Calculated properties

bond scission in CH₂OH* to give CH₂* and OH* on NiSi(010) with a mixed Ni–Si termination (axis convention b < a < c) was studied in r2SCAN+rVV10//rev-vdW-DF2 (remark: not checked against measurements), where its ΔE_rxn (species adsorbed separately) equals -1.48 eV.

Within r2SCAN+rVV10, the reaction CH3S* → CH3* + S* at a full inhibitor layer of methanethiol (bound by MeSH → CH3S* + ½ H2; 6.3 per nm²) on bare ruthenium(0001) (1.57 nm² surface unit cell) (remark: this method missed its lab check on layers' densities and losses; the products may lie far above their lowest places) is found to have a ΔEr (products adsorbed on the surface) of -0.09 eV.

The reaction MoCl4* + H2 → MoHCl3* + HCl on amorphous Si₃N₄ at coverages of 4.3 NH₂/nm² and 4.3 NH/nm² after conversion of one N-H* site to N-MoCl₄* by MoCl₅ with release of HCl (1.16 nm² surface unit cell) was studied in HSE06-D3(BJ)//r2SCAN+rVV10 (remark: not checked against measurements; its edge-sharing tetrahedra may be unusually reactive; one patch of a glass that a learned potential made; the adsorbed by-product has given its proton to another atom; the precursor's own reaction is doubtful; the slab has a lower form), where its reaction energy from the separated reactants to the adsorbed products equals 0.38 eV and its desorption energy of the gaseous by-product equals 0.42 eV.

The reaction HexSH → C6H13S* + H* (by S-H scission; HexSH = hexanethiol) on a-HfO₂ with a surface OH coverage of 6.7 per nm² (1.19 nm² surface unit cell) was studied in ωB97M-V//r2SCAN+rVV10 (remark: not checked against measurements; one patch of a glass that a learned potential made; other bonds change too), where its reaction energy from the separated reactants to the adsorbed products equals -0.90 eV.

Within optB88-vdW//rev-vdW-DF2, the bond scission of adsorbed SiHBr₃ that gives SiHBr₂* and Br* on molybdenum (110) (remark: not checked against measurements) is found to have a ΔE_rxn (species adsorbed separately) of -2.50 eV.

Within optB88-vdW//r2SCAN+rVV10, the reaction PhCOOH → C7H5O2* + H* (by O-H scission, opening one of the surface's Si-O bonds; PhCOOH = benzoic acid) on methylated amorphous SiO2 (a model of SiOCH), with 2.8 Si-CH3 and 1.4 OH per nm² (1.45 nm² cell) (remark: not checked against measurements; one patch of a glass that a learned potential made; the slab may have a lower form) is found to have a reaction energy from the separated reactants to the adsorbed products of -0.16 eV.

Within optB88-vdW//r2SCAN+rVV10, the reaction N-H* + HfCp(OMe)3 → N-Hf(OMe)3* + CpH (HfCp(OMe)3 = (cyclopentadienyl)trimethoxohafnium) on AlN(0001) with three NH₂ and one NH₃ per four surface Al atoms (1.00 nm² surface unit cell) (remark: not checked against measurements; the polar slab has an unscreened field) is found to have a reaction energy from the separated reactants to the adsorbed products of -1.11 eV, an energy of the separated products relative to the separated reactants of -0.66 eV, a reaction energy between isolated reactants and isolated products, surface annealed of -0.79 eV and a desorption energy of the gaseous by-product of 0.45 eV.

Within rev-vdW-DF2, the bond scission of adsorbed Ir(CH₂CHCH₂) that gives Ir(CH₂CHCH)* and H* on iridium (211) (remark: this method puts whole depositions too far uphill) is found to have a ΔE_rxn (species adsorbed separately) of -0.33 eV.